First-principles data

Compound	Space group	System	Theory	Remark	Result
silver (Ag)	No. 225	silicon diffusion by exchange with a vacancy, on Ag's site, paired with a vacancy of Ag	PBEsol on r2SCAN geometries	not checked against measurements	migration barrier in all three dimensions 0.48 eV; highest transition-state energy among the impurity hops, referenced to the ground-state impurity–vacancy complex 0.48 eV; solute–vacancy binding energy (positive = attractive) 0.01 eV
3C-silicon carbide	No. 216	manganese dopant on a silicon site, 3C polytype, charge 0, spin 3/2, about Cs symmetry, nucleus: Mn with 4 C at 1.97 to 1.99 Å, part of the defect and with the most spin	r2SCAN on HSE06 geometries	not checked against measurements	nuclear quadrupole coupling constant of ⁵⁵Mn -81.0 MHz
amorphous In-Ga oxide (In:Ga = 1:2)	-	O atom (bonded to 2 In and 1 Ga at 1.82 to 2.12 Å), defect-free, quenched sample 6	r2SCAN with semicore states	such values missed their lab check; a learned potential made the glass	¹⁷O NMR quadrupolar coupling parameter C_Q 4.96 MHz
a bilayer of GaSe-type Ga2SeTe (Se-Ga-Ga-Te from the bottom) on GaSe-type Ga2SeTe (Te-Ga-Ga-Se from the bottom) sliding from AbbA BaaB to AbbA CbbC stacking	-	sites lettered from the bottom, anions in capitals	r2SCAN+rVV10	not checked against measurements; the shear stress is rough	peak interlayer shear stress (out of AbbA CbbC stacking) 351 MPa
α-cristobalite SiO2(101) with 4.9 single silanols per nm²	-	reaction O-Ni(acac)* + H2O → O-Ni(OH)* + Hacac (co-reactant's ligand exchange; following O-H* + Ni(acac)2 → O-Ni(acac)* + Hacac; the grafted Ni is bonded to one O and one OH of the surface), 1.63 nm² cell	r2SCAN+rVV10	not checked against measurements	precursor-state adsorption energy before reaction (negative = bound) -0.91 eV; net reaction energy including product desorption, from separated reactants to separated products 1.57 eV; energy of the separated products relative to the separated reactants, at the best site found 1.09 eV; ΔE_rxn from the separated reactants to the adsorbed products, prior to desorption 0.52 eV; E_des (product) 1.05 eV
Ge(111) with one Br on each top Ge atom	-	etch step (*Ge)3GeBr + NH3(g) → (*Ge)3Ge(NH2) + HBr(g) (NH3 replacing Br), 1.25 nm² cell	HSE06-D3(BJ)//r2SCAN+rVV10	not checked against measurements; other bonds change too	reaction energy ΔE = E(separated products) − E(separated reactants) 0.88 eV; ΔE_rxn (separated reactants → adsorbed products, before desorption) 0.50 eV; reaction energy of the product desorption step 0.38 eV
a Si vacancy near the interface of Si2N2O on Si(001)	-	3.5 Å into the Si from interface 1, at a site bonded to 4 Si	HISS	one site in one model; a nearby site is lower; a lower state of another sort isn't counted; a broken-symmetry spin state; the same calculation in HSE06 missed its lab check	trap energy ET − EV for the 0/-1 transition, referenced to the Si valence band 1.07 eV
one HF molecule on free-standing graphene with a trivacancy	-	in its physisorption well	RPBE-D3(0) on r2SCAN+rVV10 geometries	the molecule can also react with the sheet	net spin moment 1 μ_B
reaction CH3C(O)OOH + SiF3(SbH2) → CH3COOH + SiF3(OSbH2) in aqueous solution	-	undissociated molecules at 1 mol/L in pure water, no explicit solvent	ωB97M-V/C-PCM//B3LYP-D4	checked against only a few measurements	ΔrG(25 °C) -428.3 kJ/mol
monoclinic gallium oxide	-	gallium-site vacancy paired with a sulfur dopant on an oxygen site, on the Ga site with 4 O neighbours at a mean 1.84 Å and the O site with 3 Ga neighbours at a mean 1.91 Å, net spin 0 μB at charge -1 and 1 μB at charge -2, in a metastable form at charge -1	HISS	the same atoms are lower as another defect; a lower electronic state was found; one charge is never the lowest (negative U); from an extrapolated curve; such values missed their lab check	reorganisation energy λ for q = -2, starting at the q = -1 equilibrium geometry 3.59 eV
clean wz-ZnO(10-10) surface	-	ordered monolayer of the phosphonic acid C10H6F17O3P (R-PO(OH)2 → RPO3H* + H*, R = 1H,1H,2H,2H-perfluorodecyl, H* on a surface anion), 2.39 molecules per nm², 2 per cell	rev-vdW-DF2	-	number of gauche defects in the tails 1 per cell; average number of bonds formed with the substrate 2 per molecule; mean bonding distance between oxygen in the molecule and zinc in the surface 1.96 Å
2H-tungsten diselenide	-	hydrogen at an interstitial site paired with a rhenium dopant on a tungsten site, 2H polytype, at the measured lattice, charge 0, C2v symmetry, local vibrational mode: the highest of 3, an asymmetric W-H-W stretch	DFT-r2SCAN	-	proportion of the vibrational mode's kinetic energy localised on the hydrogen of the defect 0.99; angle of the mode eigenvector to the crystallographic c axis at the defect's hydrogen atom 90 deg
an N dangling bond (backed by two Si) near the interface of Si3N4 on the polar faces of Al0.25Ga0.75N	-	2.4 Å into the amorphous Si3N4 from interface 2, the N face, (000-1), of Al0.25Ga0.75N against Si3N4, total charge 0, reaction: N-H + H′2 → N-H′ + HH′	RPBE	one path at one site in one model; an end point may not be fully relaxed; more than one step, with one saddle converged; not checked against measurements	activation barrier in the forward direction 1.15 eV
ferroelectric orthorhombic hafnium oxide	-	oxygen-site vacancy paired with an aluminum dopant on a hafnium site, charge 0, spin 1/2, on the O site with 4 Hf at a mean 2.18 Å, about C1 symmetry, nucleus: Al with 6 O at 1.91 to 2.12 Å, part of the defect, 3.77 Å from the atom with the most spin	DFT-HSE06	the electron may be partly the host's own; the isotropic part lacks core polarization	aluminum-27 A-tensor principal value closest to zero 0.02 MHz; principal ²⁷Al hyperfine coupling of second-largest magnitude -1.10 MHz; ²⁷Al principal hyperfine constant Aii (largest in magnitude) -1.20 MHz
Zn2SnO4 (P4122) with Al on 3.12% of the Zn sites (7.7×10²⁰ cm⁻³)	-	periodic array of neutral dopants, site beside 6 O, at the undoped r2SCAN lattice	DFT-r2SCAN	not checked against measurements	Δ(EF − E_CBM) on switching on spin-orbit coupling for the pristine host in the rigid-band approximation (RBA) at the same n-type carrier density 0.000 eV
α-alumina	No. 167	titanium at an interstitial site	r2SCAN with HSE06 band edges	a lower state may be missing; less sure for a partly filled d or f shell; a charge may not be stable; the host's gap may be too narrow	(0/-2) CTL above the VBM 7.93 eV; (0/-2) CTL below the CBM 0.18 eV